Simulation summary

At the r²SCAN level, TlAgSeO4 in I-4 shows a formation energy of -0.68 eV per atom.
At the r²SCAN level, Zr2Fe2Zn in Immm shows a formation energy of -0.07 eV per atom.
According to r²SCAN+U+rVV10, K2Cu2MnCl6 in C2/m has a formation energy of -1.44 eV per atom.
According to r²SCAN, Y₂MgCu₂ in #15 has a formation energy of -0.18 eV per atom.
At the r²SCAN+rVV10 level, CsRb₂Ge₂I₇ in #12 shows a formation energy of -1.03 eV per atom.
At the r²SCAN level, SrLaMg2 in Fm-3m shows a formation energy of -0.06 eV per atom.
At the r²SCAN level, Dy₂CF₂ in #164 shows a formation energy of -2.73 eV per atom.
According to r²SCAN, Ca₂MgIr₃Ge₄ in #115 has a formation energy of -0.59 eV per atom.